monoclinic (P21/c) Hf0.75Zr0.25O2 with Ti on 6.25% of the cation sites, stress-free, one quasi-random Hf23Zr7Ti2O64 cell; r2SCAN+rVV10; Q_Bader(Ti), mean: 2.35 e; Q_Bader(Hf), mean: 2.72 e; Q_Bader(Zr), mean: 2.68 e; Q_Bader(O), mean: -1.34 e